DFT results

## Ge(100)-(2×1):H (one H on each dimer atom) with 4.7 H per nm² replaced by Br, 1.28 nm² cell
r2SCAN+rVV10 results
average Bader charge, before surface modification, on surface Ge atoms that receive 1 added Br: 0.31 e
Q$_{Bader}$ (mean, after modification) of surface Ge bonded to 1 added Br: 0.41 e
mean interatomic distance, prior to modification, along the Ge–Ge back bonds that stay intact, for surface Ge binding 1 added Br: 2.463 angstrom
mean Ge–Ge back-bond length after modification, intact back bonds of surface Ge bonded to 1 added Br: 2.472 angstrom